Relaxed structures from a DFT study of interstitial O near the interface of HfO2 on Si(001)

They can include metastable forms and reference structures, such as a clean host or a free molecule. Learned potentials proposed many of the starting structures, and made any amorphous part.

A periodic cell (H4Hf39O91Si104), relaxed in r2SCAN:
238
Lattice="10.8885 0 0 0 10.8885 0 -0.3885 -0.5417 31.6355" pbc="T T T"
O 1.316 9.289 0.199
O 1.194 4.148 0.308
Si 7.556 8.379 0.289
Si 0.21 10.478 0.358
Si 5.303 10.658 0.351
Si 2.41 3.071 0.537
Si 7.392 3.298 0.648
O 8.365 0.575 0.687
Si 5.79 5.048 0.706
Si 10.861 5.185 0.658
Si 2.411 8.197 0.723
Si 8.995 9.996 1.304
Si 6.935 1.145 1.454
Si 1.243 1.305 1.682
Si 9.268 4.024 1.901
Si 4.002 4.072 1.923
Si 6.713 6.821 1.899
Si 3.922 9.517 1.906
Si 1.114 6.752 1.984
Si 10.679 2.571 3.12
Si 2.561 0.034 3.196
Si 5.337 2.62 3.233
Si 5.271 8.114 3.236
Si 2.569 5.391 3.302
Si 8.065 5.486 3.291
Si 10.654 8.197 3.259
Si 7.927 10.757 3.346
Si 1.152 3.972 4.53
Si 3.937 1.326 4.601
Si 9.35 1.278 4.58
Si 6.659 4.055 4.567
Si 3.905 6.776 4.622
Si 1.183 9.542 4.556
Si 9.387 6.822 4.661
Si 6.585 9.424 4.673
Si 2.54 2.683 5.943
Si 8.011 2.685 5.935
Si 10.757 5.384 5.94
Si 2.533 8.15 5.945
Si 5.257 -0.045 5.987
Si 10.713 -0.042 5.967
Si 5.274 5.395 5.958
Si 7.991 8.118 6.02
Si 1.187 1.326 7.31
Si 6.643 1.325 7.315
Si 3.9 4.044 7.317
Si 9.371 4.044 7.294
Si 1.202 6.76 7.317
Si 6.629 6.75 7.335
Si 3.893 9.486 7.325
Si 9.354 9.495 7.346
Si 2.541 -0.035 8.661
Si 7.992 -0.032 8.703
Si 5.272 2.679 8.677
Si 10.725 2.695 8.665
Si 2.56 5.409 8.701
Si 8.015 5.401 8.655
Si 5.26 8.121 8.673
Si 10.713 8.115 8.685
Si 3.887 1.314 10.031
Si 9.37 1.346 10.033
Si 6.654 4.064 10.005
Si 9.354 6.745 10.046
Si 1.205 9.489 10.018
Si 6.604 9.481 10.045
Si 1.184 4.038 10.054
Si 3.934 6.766 10.059
Si -0.133 -0.016 11.362
Si 5.228 -0.044 11.4
Si 2.545 2.67 11.416
Si 8.02 2.737 11.367
Si 5.305 5.389 11.4
Si 10.724 5.402 11.425
Si 2.562 8.142 11.388
Si 7.948 8.081 11.383
Si 6.582 1.418 12.644
Si 9.354 9.488 12.608
Si 3.937 4.027 12.745
Si 1.241 6.763 12.745
Si 1.194 1.317 12.812
Si 9.365 4.052 12.811
Si 6.624 6.722 12.826
Si 3.882 9.478 12.807
Si 7.987 0.039 13.825
Si 10.69 8.143 13.976
Si 5.275 2.691 14.147
Si 2.647 5.41 14.112
Si 2.544 -0.036 14.209
Si -0.126 2.72 14.184
Si 7.998 5.364 14.222
Si 5.219 8.079 14.159
Si 6.683 9.589 15.164
Si 9.239 1.317 15.315
Si 9.468 6.761 15.426
Si 1.122 9.415 15.447
Si 1.311 4.088 15.527
Si 3.965 1.301 15.574
Si 6.597 4.018 15.622
Si 3.922 6.721 15.655
Si 8.111 8.337 16.446
Si 10.324 10.596 16.567
Si 0.338 5.862 16.729
Si 1.982 7.614 16.676
Si 5.555 -0.016 16.756
Si 7.685 2.29 16.804
Si 2.911 2.96 16.896
Si 5.144 5.201 17.114
O 9.178 9.48 17.204
O 6.638 1.104 17.338
O 6.969 7.64 17.326
O 4.031 4.014 17.577
O 10.577 0.429 18.024
H 8.386 2.835 17.992
O 4.998 9.887 17.957
H 2.156 8.041 18.081
O -0.014 5.413 18.237
O 2.346 2.322 18.288
O 5.731 5.755 18.538
Hf 5.971 8.002 19.038
Hf 9.217 10.236 19.314
O 7.715 8.98 19.393
Hf 0.985 1.402 19.462
O 1.667 10.298 19.529
O 3.906 7.895 19.566
Hf 3.672 10.005 19.699
O 10.564 2.842 19.776
O 8.57 6.149 19.834
O 8.077 0.908 19.881
O 4.321 1.068 19.918
O 5.971 3.016 20.022
Hf 10.107 4.861 19.978
Hf 3.934 3.177 20.188
O 10.113 8.746 20.296
Hf 6.829 4.959 20.442
O 2.479 4.566 20.467
O 5.492 9.735 20.607
O 8.499 3.777 20.659
O 6.517 7.133 20.748
O 10.48 0.381 20.782
Hf 6.237 0.916 20.767
O 4.813 5.066 21.041
O 2.079 1.976 21.06
Hf 3.331 6.624 21.125
Hf 8.386 7.853 21.17
Hf 9.203 2.012 21.386
O 0.355 5.285 21.538
Hf 0.856 9.585 21.468
O 1.519 7.653 21.557
O 2.948 10.074 21.623
O 7.646 9.891 21.866
O 7.305 1.948 22.187
O 4.039 2.893 22.221
Hf 1.669 3.82 22.278
O 4.42 7.675 22.313
O 9.146 6.349 22.403
O -0.223 2.84 22.548
O 6.904 4.935 22.49
O 5.241 0.477 22.625
Hf 3.2 0.878 22.728
Hf 5.708 9.116 22.734
O 10.193 8.744 22.846
O 3.031 5.45 22.916
Hf 0.17 6.775 22.99
O 1.073 -0.227 23.246
Hf 5.009 4.545 23.205
O 7.427 7.965 23.236
O 9.225 0.785 23.395
O 2.046 2.272 23.674
Hf 8.626 9.767 23.709
Hf 7.853 6.005 24.012
Hf 0.212 1.501 24.082
Hf 6.792 1.498 24.106
O 0.87 5.055 24.056
O 1.647 7.747 24.314
O 5.934 3.24 24.398
O 6.685 10.365 24.398
O 3.312 -0.233 24.468
O 5.751 5.994 24.496
O 4.98 8.601 24.723
O 9.947 6.667 24.829
Hf 2.616 6.02 24.946
O 3.67 4.273 25.066
O 8.559 4.426 25.23
Hf 1.656 9.599 25.231
O 0.264 2.887 25.53
O 5.152 1.325 25.6
O 8.848 9.631 25.701
O 0.737 0.428 25.778
O 7.996 1.529 25.773
Hf 10.542 4.833 25.774
O 7.672 7.055 25.825
Hf 4.776 10.272 25.881
Hf 5.694 7.263 26.066
Hf 4.421 3.021 26.354
O 3.686 6.862 26.455
O 1.437 5.702 26.557
Hf 9.423 7.785 26.56
O 0.353 8.738 26.674
O 3.042 9.512 26.751
Hf 7.848 3.286 26.883
O 5.982 4.161 26.903
O 6.209 9.177 27.038
Hf 8.028 -0.145 27.33
Hf 0.514 1.856 27.346
O 2.561 2.712 27.322
O 9.827 3.424 27.37
O 9.919 6.024 27.518
O 9.831 0.543 27.838
O 4.52 0.308 27.933
O 7.129 1.682 28.052
Hf 2.445 6.726 28.136
O 6.135 6.703 28.07
O 8.942 8.934 28.197
O 1.467 0.256 28.489
O 3.739 5.27 28.609
Hf -0.045 9.748 28.629
O 4.779 2.942 28.817
O 7.86 4.326 28.756
Hf 3.107 9.955 28.79
Hf 5.897 4.877 28.893
Hf 10.179 4.669 29.025
O 1.613 8.496 28.985
O 0.592 3.007 29.084
Hf 2.57 3.634 29.137
O 4.234 8.294 29.072
Hf 6.243 8.438 29.142
O 1.282 5.405 29.191
O 6.905 10.383 29.186
Hf 5.657 1.142 29.281
O 7.438 7.322 30.412
O 10.361 10.283 30.465
O 4.316 -0.131 30.564
O 2.79 2.442 30.747
H 7.291 2.544 30.796
O 5.294 4.968 30.794
O 9.806 5.141 30.916
H 2.688 6.979 31.21
O 5.853 8.838 31.435

A periodic cell (H4Hf39O91Si104), relaxed in r2SCAN:
238
Lattice="10.8885 0 0 0 10.8885 0 -0.3885 -0.5417 31.6355" pbc="T T T"
Si 0.426 10.004 0.19
O 1.118 4.178 0.297
O 9.861 9.343 0.429
Si 5.255 10.724 0.43
Si 7.299 8.219 0.478
Si 2.338 3.119 0.592
Si 10.808 5.242 0.645
Si 5.719 4.878 0.733
Si 2.132 8.445 0.697
Si 7.397 3.164 0.779
O 0.345 0.389 1.189
Si 8.989 9.171 1.815
Si 6.458 1.333 1.862
Si 9.239 4.093 1.947
Si 3.772 9.588 1.901
Si 1.28 1.489 1.957
Si 3.878 4.121 1.987
Si 6.434 6.686 1.979
Si 1.044 6.829 1.978
Si 7.962 0 3.118
Si 2.551 0.091 3.343
Si 5.161 2.678 3.316
Si 10.665 2.753 3.275
Si 2.514 5.528 3.287
Si 7.961 5.506 3.329
Si 10.527 8.135 3.313
Si 5.134 8.176 3.254
Si 6.596 9.54 4.537
Si 9.289 1.345 4.569
Si 1.152 4.126 4.618
Si 6.567 4.084 4.612
Si 1.076 9.564 4.575
Si 3.879 1.372 4.749
Si 9.296 6.794 4.745
Si 3.82 6.858 4.681
Si 5.275 -0.021 5.993
Si 10.63 0.013 5.967
Si 7.945 2.713 5.95
Si 2.481 2.757 6.01
Si 10.697 5.441 6.029
Si 5.206 5.455 5.978
Si 2.436 8.213 5.981
Si 7.909 8.202 5.982
Si 1.113 1.372 7.324
Si 9.313 4.064 7.323
Si 6.571 6.824 7.327
Si 3.86 9.531 7.317
Si 9.287 9.54 7.349
Si 6.608 1.359 7.353
Si 3.856 4.104 7.365
Si 1.141 6.825 7.381
Si 7.963 5.46 8.647
Si 2.506 0.018 8.652
Si 7.952 0.005 8.73
Si 5.232 2.723 8.699
Si 10.666 2.726 8.696
Si 2.51 5.462 8.736
Si 5.202 8.163 8.684
Si 10.649 8.179 8.713
Si 3.843 1.356 10.042
Si 6.62 4.114 10.011
Si 1.172 9.541 10.022
Si 9.33 1.374 10.063
Si 1.138 4.074 10.071
Si 3.895 6.808 10.084
Si 9.304 6.786 10.059
Si 6.557 9.516 10.055
Si 5.187 -0.006 11.406
Si 10.729 0.023 11.38
Si 2.505 2.709 11.429
Si 7.984 2.782 11.375
Si 5.272 5.427 11.412
Si 10.682 5.441 11.433
Si 7.902 8.117 11.396
Si 2.523 8.187 11.396
Si 6.55 1.454 12.645
Si 9.325 9.517 12.612
Si 1.211 6.795 12.748
Si 1.165 1.353 12.828
Si 3.908 4.06 12.753
Si 9.335 4.086 12.821
Si 6.59 6.753 12.841
Si 3.85 9.513 12.815
Si 7.965 0.078 13.822
Si 10.662 8.168 13.978
Si 2.624 5.445 14.119
Si 2.518 -0.003 14.215
Si 5.247 2.719 14.15
Si -0.153 2.756 14.196
Si 7.971 5.393 14.23
Si 5.188 8.112 14.168
Si 6.67 9.616 15.156
Si 9.216 1.346 15.322
Si 9.455 6.778 15.431
Si 1.103 9.436 15.44
Si 1.299 4.112 15.535
Si 3.95 1.321 15.578
Si 6.578 4.036 15.622
Si 3.902 6.749 15.668
Si 8.097 8.357 16.432
Si 10.311 -0.272 16.554
Si 0.33 5.884 16.733
Si 1.963 7.644 16.683
Si 5.545 0 16.752
Si 7.662 2.311 16.814
Si 2.907 2.979 16.899
Si 5.136 5.218 17.114
O 9.166 9.5 17.194
O 6.955 7.656 17.31
O 6.616 1.125 17.351
O 4.027 4.03 17.591
O 4.998 9.888 17.947
O 10.586 0.429 18.018
H 8.359 2.863 18.001
H 2.125 8.079 18.088
O -0.004 5.419 18.241
O 2.364 2.326 18.296
O 5.747 5.757 18.536
Hf 5.988 7.993 19.038
Hf 9.24 10.212 19.303
Hf 1.002 1.382 19.449
O 7.743 8.952 19.387
O 1.682 10.28 19.511
O 3.921 7.873 19.556
Hf 3.687 9.981 19.677
O 10.584 2.825 19.771
O 8.577 6.128 19.815
O 8.1 0.882 19.866
O 4.33 1.047 19.918
O 5.988 2.994 19.994
Hf 10.118 4.843 19.969
Hf 3.949 3.157 20.158
O 10.141 8.717 20.278
Hf 6.844 4.942 20.416
O 2.499 4.542 20.46
O 8.512 3.754 20.64
O 5.516 9.714 20.583
Hf 6.255 0.904 20.741
O 10.503 0.356 20.776
O 6.535 7.122 20.753
O 2.1 1.954 21.047
O 4.835 5.041 21.024
Hf 3.356 6.594 21.11
Hf 8.412 7.828 21.16
Hf 9.227 1.992 21.366
Hf 0.88 9.549 21.442
O 0.377 5.248 21.528
O 1.54 7.617 21.537
O 2.97 10.044 21.601
O 7.676 9.845 21.86
O 7.333 1.925 22.162
O 4.077 2.858 22.199
Hf 1.69 3.781 22.262
O 4.432 7.654 22.305
O 9.168 6.311 22.381
O -0.201 2.8 22.542
O 6.925 4.915 22.463
O 5.286 0.45 22.601
Hf 3.246 0.852 22.691
Hf 5.738 9.078 22.715
O 10.214 8.704 22.829
O 3.065 5.405 22.901
Hf 0.193 6.736 22.972
O 1.107 -0.287 23.234
Hf 5.046 4.498 23.192
O 7.456 7.929 23.241
O 9.239 0.75 23.392
O 2.076 2.221 23.651
Hf 8.654 9.726 23.703
O 0.898 5.008 24.033
Hf 7.867 5.963 23.988
Hf 0.245 1.442 24.058
Hf 6.832 1.471 24.08
O 1.698 7.692 24.282
O 3.381 -0.283 24.418
O 6.026 3.228 24.377
O 6.704 10.334 24.391
O 5.767 5.957 24.491
O 5.029 8.549 24.72
O 9.967 6.613 24.806
Hf 2.652 5.957 24.909
O 3.706 4.207 25.047
O 8.58 4.377 25.201
Hf 1.743 9.556 25.167
O 0.299 2.826 25.506
O 5.161 1.319 25.558
Hf 10.552 4.765 25.742
O 8.881 9.579 25.695
O 0.767 0.35 25.75
O 8.013 1.476 25.772
O 7.691 6.982 25.824
Hf 4.867 10.244 25.847
Hf 5.718 7.222 26.077
Hf 4.429 2.977 26.374
O 3.71 6.786 26.446
O 1.456 5.61 26.514
Hf 9.434 7.716 26.53
O 0.408 8.629 26.589
O 3.139 9.471 26.7
Hf 7.853 3.247 26.862
O 5.986 4.128 26.921
O 6.291 9.154 27.026
Hf 8.073 -0.184 27.334
Hf 0.563 1.816 27.321
O 2.581 2.691 27.325
O 9.837 3.371 27.335
O 9.95 5.964 27.496
O 9.887 0.498 27.836
O 4.608 0.275 27.903
O 7.187 1.652 28.056
Hf 2.407 6.6 28.068
O 6.174 6.678 28.094
O 9.022 8.877 28.186
O 1.578 0.224 28.358
Hf 0.09 9.685 28.417
O 3.752 5.227 28.64
O 7.879 4.28 28.75
Hf 3.205 9.907 28.735
O 4.79 2.888 28.824
O 1.765 8.409 28.831
Hf 5.912 4.847 28.915
Hf 10.167 4.599 29.01
O 0.596 2.938 29.069
Hf 2.577 3.577 29.169
O 1.278 5.322 29.181
O 4.421 8.39 29.204
Hf 6.375 8.409 29.186
O 6.998 10.363 29.211
Hf 5.706 1.114 29.28
O 0.062 9.972 30.333
O 4.4 -0.047 30.608
O 7.267 7.221 30.594
O 2.744 2.446 30.814
O 5.315 4.807 30.818
H 7.241 2.287 30.935
O 9.77 5.145 30.875
H 2.371 7.284 31.134
O 5.918 8.969 31.627

A periodic cell (H4Hf39O91Si104, charge -1, net moment 1 μB), relaxed in r2SCAN:
238
Lattice="10.8885 0 0 0 10.8885 0 -0.3885 -0.5417 31.6355" pbc="T T T"
O 6.724 9.654 0.115
O 1.216 4.139 0.266
Si 0.422 10.349 0.295
Si 7.73 8.315 0.36
Si 2.413 3.048 0.574
Si 0.023 5.203 0.65
Si 5.593 10.784 0.587
Si 5.86 4.986 0.741
Si 2.632 8.232 0.674
Si 7.492 3.216 0.813
Si 9.647 9.217 1.499
Si 1.254 1.274 1.697
Si 3.984 4.134 1.936
Si 1.244 6.792 1.912
Si 6.731 6.807 1.925
Si 4.074 9.541 1.934
Si 6.534 1.485 2.038
Si 9.36 4.057 1.97
O 8.87 10.517 2.143
Si 2.616 0.024 3.198
Si 10.761 2.605 3.183
Si 10.744 8.099 3.248
Si 2.63 5.483 3.278
Si 8.086 5.489 3.335
Si 5.364 8.149 3.298
Si 7.952 0.224 3.359
Si 5.175 2.766 3.391
Si 1.23 4.044 4.548
Si 6.654 4.121 4.649
Si 1.21 9.55 4.554
Si 6.714 9.545 4.627
Si 3.884 1.34 4.692
Si 9.415 1.414 4.71
Si 3.955 6.837 4.662
Si 9.425 6.812 4.699
Si 5.313 -0.01 5.987
Si 10.754 -0.014 5.988
Si 2.543 2.727 6.005
Si 8.024 2.771 6.021
Si 10.792 5.41 5.974
Si 5.3 5.466 6.021
Si 2.558 8.198 5.967
Si 8.05 8.192 6.007
Si 1.237 6.796 7.347
Si 3.937 9.529 7.336
Si 1.197 1.36 7.356
Si 6.665 1.361 7.354
Si 3.932 4.081 7.363
Si 9.404 4.107 7.358
Si 6.675 6.836 7.352
Si 9.399 9.53 7.378
Si 2.58 0.003 8.677
Si 8.018 -0.004 8.723
Si 5.297 2.712 8.712
Si 10.732 2.721 8.707
Si 2.583 5.442 8.73
Si 8.045 5.474 8.685
Si 10.748 8.146 8.713
Si 5.286 8.167 8.697
Si 6.684 4.11 10.021
Si 1.24 9.522 10.037
Si 3.91 1.346 10.062
Si 9.381 1.371 10.067
Si 1.204 4.068 10.082
Si 3.961 6.798 10.081
Si 9.386 6.791 10.088
Si 6.627 9.519 10.073
Si -0.114 0.007 11.371
Si 5.245 -0.014 11.418
Si 2.561 2.696 11.433
Si 8.032 2.77 11.381
Si -0.141 5.429 11.446
Si 5.326 5.415 11.412
Si 7.967 8.116 11.403
Si 2.584 8.164 11.401
Si 9.373 9.517 12.625
Si 6.591 1.451 12.657
Si 1.207 1.338 12.823
Si 3.962 4.044 12.756
Si 9.384 4.074 12.823
Si 6.644 6.743 12.838
Si 1.273 6.777 12.765
Si 3.9 9.5 12.82
Si 7.998 0.067 13.81
Si 10.705 8.154 13.958
Si 2.672 5.419 14.11
Si 2.551 -0.02 14.205
Si -0.114 2.736 14.188
Si 5.28 2.702 14.15
Si 8.009 5.377 14.221
Si 5.231 8.091 14.158
Si 6.689 9.615 15.147
Si 9.236 1.337 15.311
Si 9.486 6.776 15.409
Si 1.124 9.426 15.429
Si 1.329 4.105 15.527
Si 3.97 1.308 15.579
Si 6.604 4.024 15.617
Si 3.937 6.727 15.656
Si 8.115 8.344 16.401
Si 10.323 10.602 16.525
Si 1.991 7.628 16.649
Si 5.56 -0.013 16.742
Si 0.352 5.883 16.702
Si 7.679 2.292 16.794
Si 2.92 2.969 16.891
Si 5.151 5.197 17.096
O 9.178 9.486 17.187
O 6.99 7.641 17.31
O 6.633 1.108 17.35
O 4.042 4.013 17.608
O 10.585 0.422 18
H 8.375 2.84 17.986
O 5.006 9.875 17.954
H 2.166 8.074 18.05
O -0.017 5.419 18.214
O 2.368 2.332 18.307
O 5.752 5.751 18.526
Hf 5.97 7.985 18.995
Hf 9.218 10.209 19.265
Hf 0.977 1.373 19.42
O 7.702 8.969 19.392
O 1.655 10.271 19.514
O 3.897 7.86 19.554
Hf 3.659 9.966 19.663
O 10.562 2.82 19.761
O 8.558 6.14 19.82
O 8.069 0.869 19.855
O 4.294 1.035 19.916
Hf 10.093 4.842 19.924
O 5.944 2.988 19.995
Hf 3.905 3.147 20.119
O 10.101 8.72 20.266
O 2.449 4.532 20.448
Hf 6.803 4.946 20.393
O 8.475 3.755 20.599
O 5.463 9.709 20.599
Hf 6.223 0.887 20.729
O 6.499 7.125 20.732
O 10.47 0.355 20.758
O 2.054 1.938 21.042
O 4.786 5.039 21.001
Hf 3.311 6.584 21.091
Hf 8.37 7.828 21.142
Hf 9.19 1.996 21.33
Hf 0.837 9.548 21.433
O 0.318 5.245 21.511
O 1.491 7.613 21.543
O 2.927 10.046 21.606
O 7.594 9.868 21.873
O 7.299 1.925 22.135
O 4.016 2.86 22.183
Hf 1.638 3.77 22.238
O 4.386 7.634 22.294
O 6.87 4.93 22.445
O 9.106 6.314 22.389
O -0.252 2.792 22.533
O 5.239 0.465 22.609
Hf 3.2 0.861 22.681
Hf 5.673 9.074 22.704
O 10.14 8.696 22.811
O 3.01 5.39 22.897
Hf 0.13 6.726 22.963
O 1.027 -0.316 23.249
Hf 4.997 4.486 23.169
O 7.387 7.935 23.238
O 9.181 0.745 23.39
O 2.015 2.215 23.642
Hf 8.594 9.722 23.687
Hf 6.786 1.471 24.046
O 0.829 4.997 24.021
Hf 7.794 5.974 23.981
Hf 0.187 1.438 24.052
O 6.007 3.227 24.326
O 1.617 7.673 24.301
O 3.294 -0.264 24.438
O 6.623 10.338 24.418
O 5.68 5.957 24.474
O 4.935 8.552 24.707
O 9.897 6.612 24.804
Hf 2.59 5.922 24.899
O 3.642 4.174 25.069
O 8.507 4.38 25.175
Hf 1.64 9.545 25.171
O 0.217 2.815 25.508
O 5.115 1.342 25.578
O 7.966 1.485 25.745
Hf 10.467 4.751 25.728
O 8.809 9.57 25.676
O 0.721 0.365 25.761
O 7.604 6.978 25.836
Hf 4.803 10.26 25.817
Hf 5.623 7.218 26.06
Hf 4.329 2.953 26.431
O 1.373 5.559 26.494
O 3.612 6.765 26.458
Hf 9.371 7.723 26.524
O 0.312 8.673 26.631
O 3.065 9.419 26.687
Hf 7.751 3.264 26.827
O 5.893 4.156 26.88
O 6.187 9.157 27.008
Hf 7.987 -0.145 27.273
Hf 0.451 1.79 27.328
O 9.738 3.344 27.325
O 2.462 2.65 27.351
O 9.88 5.953 27.485
O 9.806 0.446 27.828
O 4.469 0.291 27.929
O 7.117 1.693 28.018
Hf 2.25 6.542 28.053
O 5.996 6.719 28.095
O 8.887 8.839 28.183
O 1.427 0.164 28.481
Hf -0.086 9.659 28.595
Hf 3.074 9.846 28.64
O 7.794 4.327 28.714
O 3.622 5.223 28.677
O 4.705 2.915 28.76
Hf 5.806 4.866 28.879
O 1.636 8.356 28.856
Hf 10.032 4.574 29.007
O 6.959 -0.472 29.118
O 0.474 2.905 29.084
Hf 6.368 8.465 29.137
Hf 2.452 3.548 29.185
O 1.147 5.285 29.172
Hf 5.63 1.127 29.275
O 4.437 8.61 29.404
O 7.385 7.278 30.451
O 10.347 10.127 30.457
O 2.753 2.365 30.757
O 5.367 4.833 30.803
O 4.764 0.17 30.866
O 9.778 5.086 30.911
H 7.286 2.245 30.989
H 2.931 6.911 31.238
O 1.367 8.897 31.601

A periodic cell (H4Hf39O91Si104, charge -2), relaxed in r2SCAN:
238
Lattice="10.8885 0 0 0 10.8885 0 -0.3885 -0.5417 31.6355" pbc="T T T"
O 1.144 4.153 0.299
O 1.15 9.336 0.265
Si 0.348 10.754 0.27
Si 5.414 10.84 0.279
Si 7.454 8.315 0.397
Si 7.381 3.092 0.485
Si 2.426 3.169 0.594
Si 5.832 4.919 0.72
Si 10.815 5.196 0.671
Si 2.315 8.285 0.755
O 9.755 10.561 0.891
Si 1.32 1.411 1.732
Si 9.151 4.008 1.819
Si 8.983 9.461 1.822
Si 3.925 9.595 1.823
Si 6.431 1.453 1.891
Si 6.572 6.762 1.934
Si 3.944 4.208 1.974
Si 1.058 6.777 1.995
Si 10.626 2.635 3.088
Si 2.55 0.037 3.199
Si 7.766 0.008 3.229
Si 5.164 8.15 3.22
Si 10.522 8.194 3.197
Si 5.133 2.725 3.335
Si 2.495 5.481 3.309
Si 8.002 5.472 3.272
Si 9.268 1.321 4.519
Si 1.083 4.03 4.525
Si 1.082 9.567 4.505
Si 6.567 4.112 4.593
Si 3.826 6.842 4.649
Si 6.495 9.511 4.612
Si 3.803 1.363 4.674
Si 9.293 6.831 4.655
Si 10.623 0.001 5.918
Si 7.941 2.717 5.907
Si 10.676 5.431 5.933
Si 2.431 8.21 5.929
Si 5.181 -0.008 5.985
Si 2.426 2.729 5.968
Si 5.205 5.459 5.968
Si 7.901 8.188 5.963
Si 1.081 1.358 7.304
Si 6.583 1.357 7.303
Si 3.832 4.083 7.314
Si 9.297 4.078 7.278
Si 1.131 6.798 7.311
Si 6.562 6.824 7.319
Si 3.809 9.529 7.314
Si 9.283 9.531 7.313
Si 2.466 0.011 8.648
Si 7.948 5.452 8.629
Si 7.933 0.001 8.686
Si 5.212 2.716 8.662
Si 10.642 2.732 8.661
Si 2.498 5.45 8.692
Si 5.185 8.169 8.663
Si 10.643 8.156 8.666
Si 3.83 1.348 10.018
Si 9.306 1.374 10.028
Si 1.126 4.069 10.04
Si 6.599 4.103 9.987
Si 9.296 6.779 10.032
Si 1.145 9.521 10.005
Si 6.545 9.517 10.031
Si 3.878 6.799 10.052
Si 5.177 -0.009 11.389
Si 10.703 0.015 11.354
Si 2.494 2.705 11.404
Si 7.966 2.774 11.353
Si 5.256 5.422 11.389
Si 10.673 5.435 11.411
Si 7.893 8.114 11.371
Si 2.51 8.175 11.376
Si 6.542 1.447 12.634
Si 9.31 9.512 12.601
Si 3.895 4.054 12.735
Si 1.199 6.788 12.734
Si 1.152 1.343 12.802
Si 9.323 4.079 12.799
Si 6.582 6.748 12.818
Si 3.841 9.504 12.795
Si 7.954 0.071 13.819
Si 10.652 8.163 13.969
Si 5.239 2.716 14.135
Si 2.613 5.439 14.104
Si 2.508 -0.012 14.196
Si -0.162 2.748 14.177
Si 7.965 5.391 14.214
Si 5.182 8.106 14.152
Si 6.663 9.606 15.154
Si 9.217 1.336 15.317
Si 9.447 6.772 15.428
Si 1.095 9.429 15.434
Si 1.29 4.105 15.52
Si 3.944 1.313 15.558
Si 6.572 4.035 15.609
Si 3.898 6.739 15.654
Si 8.092 8.353 16.436
Si 10.309 -0.279 16.563
Si 5.538 -0.004 16.745
Si 0.325 5.872 16.734
Si 1.961 7.633 16.674
Si 7.659 2.309 16.8
Si 2.9 2.968 16.88
Si 5.131 5.212 17.111
O 9.161 9.494 17.195
O 6.61 1.125 17.33
O 6.95 7.652 17.313
O 4.018 4.022 17.559
O 4.994 9.89 17.939
O 10.593 0.41 18.027
H 8.354 2.857 17.991
H 2.142 8.065 18.078
O 0.001 5.408 18.244
O 2.341 2.3 18.255
O 5.736 5.747 18.534
Hf 6.002 7.981 19.06
Hf 9.253 10.204 19.326
O 7.766 8.931 19.391
Hf 1.023 1.381 19.465
O 1.706 10.278 19.521
O 3.939 7.873 19.568
Hf 3.713 9.986 19.695
O 10.597 2.818 19.765
O 8.603 6.107 19.836
O 8.114 0.878 19.879
O 4.366 1.05 19.914
O 6.022 2.99 20.025
Hf 10.148 4.831 19.994
Hf 3.986 3.155 20.218
O 10.159 8.713 20.304
O 2.535 4.548 20.472
Hf 6.877 4.925 20.462
O 5.549 9.706 20.583
O 8.547 3.744 20.68
O 10.521 0.352 20.781
Hf 6.277 0.885 20.776
O 6.561 7.097 20.754
O 2.129 1.964 21.047
O 4.868 5.037 21.057
Hf 3.386 6.598 21.142
Hf 8.429 7.821 21.184
Hf 9.249 1.975 21.399
O 0.411 5.26 21.541
Hf 0.91 9.556 21.466
O 1.577 7.624 21.553
O 3.003 10.039 21.611
O 7.715 9.842 21.86
O 7.357 1.9 22.202
O 4.099 2.857 22.228
Hf 1.722 3.797 22.29
O 4.474 7.655 22.321
O 9.21 6.325 22.405
O -0.173 2.814 22.537
O 6.965 4.901 22.498
O 5.292 0.427 22.615
Hf 3.249 0.832 22.744
Hf 5.766 9.087 22.772
O 3.092 5.417 22.928
O 10.275 8.723 22.862
Hf 0.238 6.747 23.005
O 1.16 -0.229 23.209
Hf 5.069 4.516 23.235
O 7.494 7.931 23.244
O 9.291 0.746 23.394
O 2.103 2.251 23.666
Hf 8.691 9.729 23.722
Hf 7.927 5.962 24.034
Hf 0.272 1.471 24.08
Hf 6.856 1.463 24.141
O 0.933 5.02 24.057
O 1.729 7.708 24.303
O 5.983 3.195 24.394
O 6.758 10.33 24.384
O 3.404 -0.264 24.462
O 5.838 5.957 24.507
O 5.069 8.556 24.739
O 10.019 6.636 24.833
Hf 2.686 5.979 24.975
O 3.755 4.246 25.091
O 8.634 4.388 25.24
Hf 1.743 9.559 25.234
O 0.332 2.859 25.517
O 5.232 1.28 25.641
O 0.817 0.397 25.739
O 8.9 9.582 25.705
O 8.058 1.498 25.783
Hf -0.276 4.803 25.791
O 7.757 7.004 25.841
Hf 4.842 10.221 25.938
Hf 5.781 7.215 26.108
Hf 4.513 2.981 26.402
O 3.77 6.823 26.462
O 1.51 5.677 26.57
Hf 9.507 7.752 26.58
O 0.427 8.713 26.633
O 3.109 9.454 26.725
Hf 7.941 3.245 26.945
O 6.085 4.117 26.922
O 6.278 9.086 27.034
Hf 0.619 1.837 27.334
O 2.643 2.685 27.309
Hf 8.118 -0.181 27.352
O 9.93 3.415 27.374
O 10.002 5.999 27.533
O 9.927 0.524 27.783
O 4.655 0.186 27.977
O 7.267 1.638 28.111
O 6.23 6.638 28.116
Hf 2.573 6.717 28.175
O 9.083 8.907 28.216
O 1.591 0.239 28.375
O 3.847 5.22 28.59
Hf 0.074 9.747 28.598
O 4.851 2.866 28.798
O 7.953 4.287 28.777
Hf 3.198 9.953 28.837
Hf 10.301 4.649 29.049
Hf 5.978 4.794 28.957
O 4.266 8.204 29.04
O 1.67 8.475 28.982
O 0.694 2.976 29.075
O 7.02 10.278 29.125
Hf 2.676 3.598 29.151
O 1.398 5.379 29.206
Hf 6.277 8.37 29.187
Hf 5.831 1.078 29.403
O -0.246 -0.34 30.363
O 7.42 7.293 30.518
O 4.09 -0.2 30.569
O 2.839 2.514 30.817
O 5.31 4.934 30.822
O 9.851 5.185 30.89
H 6.21 0.294 31.135
H 2.542 7.063 31.213
O 5.887 8.892 31.485
